We ran r2SCAN+rVV10 on MoNi₂Zn(110) (No. 123) (d_slab = 7.4 Å) and found that its work function is 4.57 eV.

We ran PBEsol on ScPtNiGa(112̄0) (No. 187) (d_slab = 8.3 Å) and found that its work function is 4.36 eV.

When LaCoGeN(100) (No. 129) (d_slab = 9.6 Å) is calculated with rev-vdW-DF2, the work function is 3.47 eV.

We ran r²SCAN on Ir₂RhAl₈(001) (No. 71) (d_slab = 11.4 Å) and found that its work function is 4.66 eV.

When Pd₅AuIn₆(001) (No. 10) (d_slab = 20.9 Å) is calculated with r²SCAN, the work function is 4.54 eV.

We ran PBEsol on Sc₆PAs₅(010) (No. 12) (d_slab = 11.4 Å) and found that its work function is 4.31 eV.

We ran r²SCAN on W₈Ru(110) (No. 139) (d_slab = 13.3 Å) and found that its work function is 5.06 eV.

When MgRh₃In₂(010) (No. 65) (d_slab = 20.1 Å) is calculated with PBEsol, the work function is 4.48 eV.

We ran PBEsol on Ti₈Ir₂Ga(100) (No. 12) (d_slab = 11.3 Å) and found that its work function is 4.15 eV.

We ran PBEsol on ScTi₄In₅(110) (No. 123) (d_slab = 8.5 Å) and found that its work function is 4.06 eV.

When HfTi₂N₂(100) (No. 71) (d_slab = 6.2 Å) is calculated with PBEsol, the work function is 3.29 eV.

We ran r²SCAN on ZrAuIn(112̄0) (No. 194) (d_slab = 7.2 Å) and found that its work function is 4.28 eV.

When Zr₄C₂TeSe(112̄0) (No. 187) (d_slab = 3.5 Å) is calculated with LDA, the work function is 4.35 eV.

When a (110) slab of Sc₂PtSn (slab thickness of about 9 Å, indexed in the ordered cell, Sc atoms nearest the surface replaced with Hf) is calculated with MS-B86bl, the work function is 3.86 eV.

When the (100) surface of SrAg2GaGe (I4mm) (4.5 Å film) is calculated with PBEsol, the work function is 3.71 eV.

We ran r²SCAN on Y₆In₃O₂(101) (No. 139) (d_slab = 4.6 Å) and found that its work function is 2.69 eV.

We ran r2SCAN+D3(BJ) on a 2D sheet of TiTe₅ (No. 63) (number of layers: 1) and found that its work function is 4.44 eV.

When TiAu₃Zn₃(0001) (No. 148) (d_slab = 12.0 Å) is calculated with HSE06 (remark: doubtful), the work function is 4.06 eV.

We ran TM on La₄Br₅Cl(010) (No. 12) (d_slab = 6.0 Å) and found that its work function is 2.77 eV.

When Ti₇Ni₆(101̄1) (No. 166) (d_slab = 8.2 Å) is calculated with PBEsol, the work function is 4.02 eV.

We ran r2SCAN+SOC on CaTl₃(111) (No. 221) (d_slab = 22.0 Å) and found that its work function is 3.62 eV.

When the (010) surface of Y3Au2Ge4 (C2/m) (8.7 Å film) is calculated with r²SCAN, the work function is 3.72 eV.

When the (101) surface of GdFe2B2 (I4/mmm) (6.7 Å film) is calculated with HSE06, the work function is 4.60 eV.

We ran HSE06 on a (100) film of ScHfIr2 (about 9 Å thick ({110} on the underlying cubic axes)) and found that its work function is 4.30 eV.